Within rev-vdW-DF2, the reaction O2* → 2 O* on Ru(10-15) precovered with 0.6 cymene per nm² (1.69 nm² cell, cymene: p-cymene) (remark: not checked against measurements; an adsorbed state may be short-lived; it may split as it lands; the search may have missed a lower arrangement of the layer) is found to have an energy of reaction with all species adsorbed separately of -3.47 eV.
Within HSE, near-interface C_O plus H in an a-HfO2/a-In3GaZn2O8 stack (2.5 Å into the a-In3GaZn2O8 from interface 1) (remark: one site in one model; one charge is only metastable; the glass itself may hold the carrier; the passivant doesn't stay bonded at the defect; includes a wider rearrangement of the stack; its depth differs with its charge; this method missed its lab check) is found to have a (+5/+4) charge transition level above the a-In3GaZn2O8 VBM of 2.81 eV, a (+5/+3) charge transition level above the a-In3GaZn2O8 VBM of 2.33 eV and a (+3/-1) charge transition level above the a-In3GaZn2O8 VBM of 2.66 eV.
Ir on Si's site in NiSi2 in Fm-3m (rich limits set by the pure elements or spontaneous vacancies, ignoring other compounds) was studied in r²SCAN (remark: not checked against measurements; may not be converged with the cell's size), where its heat of solution of bulk iridium at the Ni-rich limit equals -1.16 eV and its heat of solution of bulk iridium at the Si-rich limit equals -0.99 eV.
Within r²SCAN, W replacing Sc at the coincidence interface between Al3Sc(111) and Ti(0001) (most stable solute site, one solute atom every 0.87 nm², 1:4 match of surface cells, rotated 0°, Ti strained -1.6% and -1.6% in-plane) (remark: an idealized interface, with no sites tried inside the Ti) is found to have a closest W-Al separation at the solute atom of 2.72 Å, a closest W-Ti separation at the solute atom of 3.01 Å, a Hirshfeld magnetic moment on the W solute atom of 0.00 Bohr magnetons and a V_Voronoi of the W solute of 16.3 Å³.
gaseous PtO(acac)2 (acac: acetylacetonate) was studied in PBE0-D3(BJ)//ωB97X-D3(BJ), where its ΔE(singlet → triplet) equals 1.6 kJ/mol.
Within PW6B95-D3(BJ)//ωB97X-D3(BJ), the gas-phase hydride-for-chloride exchange Cp2WH2 + TiCl4 → Cp2WHCl + TiHCl3 (remark: not checked against measurements) is found to have a reaction enthalpy ΔH_r (298 K) of 103.8 kJ/mol.
the aqueous equilibrium [Bi(H2O)8]³⁺ + C10H12N2O8⁴⁻ ⇌ [Bi(C10H12N2O8)(H2O)2]⁻ + 6 H2O (ligand, in any protonation state: ethylenediaminetetraacetate) was studied in LC-ωPBE-D3(BJ)/SMD//B3LYP-D4 with no outer waters (remark: the same calculation in ωB97M-V/SMD missed its lab check; the method's mean absolute error on like measurements is 10.4 log units), where its common logarithm of the equilibrium binding constant at 25 °C equals 61.7.
Migration of the S interstitial in cubic BAs in F-43m, No. 216 (path: the lowest for long-range travel, charge 0) was studied in HSE (remark: an unconfirmed saddle; not checked against measurements), where its migration barrier equals 1.18 eV, its activation volume for migration (positive when the barrier increases with pressure) equals 2.8 Å³, its biaxial strain sensitivity of the activation energy for migration, (001) plane, tension positive, signed minimum over orientations equals -53 meV/%, its highest slope of migration energy vs. tensile biaxial strain in the (001) plane among hop orientations equals -11 meV/%, its minimum strain derivative of the migration barrier over orientations, uniaxial stress along [110] (tensile strain positive) equals -161 meV/% and its max. dE_m/dε over orientations (uniaxial stress ∥ [110], tensile ε > 0) equals 151 meV/%.
Within DD-r2SCAN, Mg_{Si}-Si_{N} in β-Si3N4 in P6_3/m, No. 176 (3-fold Si-coordinated N site, mean distance 1.74 Å, total magnetic moment 0 μB for q = +3 and 1 μB for q = +2) (remark: it has rearranged away from the named sites) is found to have a mass-weighted lattice relaxation ΔQ between the +3 and +2 charge states of 5.42 amu^½ Å and a ΔR_max between charge states +3 and +2 of 1.02 Å.
Within PBEsol on r2SCAN+rVV10 geometries, a free-standing (100) film of 6 cation layers cut from antipolar orthorhombic (Pbca) ZrO2 (indexed on a 10.1 × 5.3 × 5.1 Å cell, at +1.5% biaxial strain, bare) (remark: not checked against measurements; it may have no barrier to the lower form; only metastable) is found to have an E_surf (mean of both faces, relative to the equally strained crystal) of 1.63 J m⁻², an energy above the unstrained bulk P21/c phase of 533.2 meV per cation and an absolute vacuum-level difference between the two surfaces of 0.00 eV.
Within ωB97X-D3(BJ), gaseous Ir(CH3N(CH3)NH)Cl2 is found to have a μ_tot of 8.09 D.
Within r²SCAN, a Ga atom (bonded to 4 O; 3.52 Å from the defect) at an O vacancy holding one H (charge +1; as H on metal; the missing O was bonded to 1 Ga and 2 Zn; nearest metals Ga at 1.9 Å, Zn at 1.9 Å, Zn at 2.5 Å, Ga at 3.3 Å and Zn at 3.4 Å) in amorphous multicomponent oxide with In, Ga and Zn cations in a mole ratio of 1:1:2 (remark: not checked against measurements; a learned potential made the glass; without the cell's charged background, about 0.2 eV higher per unit of positive charge; with the core hole its sign may differ) is found to have a Ga 1s XPS binding energy shift (initial-state approximation) referenced to the mean of all Ga sites in the defect-free film of -0.04 eV and an initial-state Ga 1s core-level binding energy shift relative to the same atom in the defect-free structure of 0.17 eV.